{"formula": "ZnRe2O8", "sg": "P-3m1", "xc": "rev-vdW-DF2", "calculated band gap of a free layer [eV]": 4.19}
{"formula": "Zr2N", "sg": "P42/mnm", "xc": "r2SCAN meta-GGA", "energy of formation [eV/atom]": -1.4}
{"formula": "Ba2CeMnO5", "sg": "#14", "xc": "r2SCAN+U", "shear modulus [GPa]": 26, "Young's modulus [GPa]": 70}
{"formula": "CuInTe2", "sg": "I-42d", "xc": "r2SCAN+rVV10", "net moment [μB/atom]": 0.0}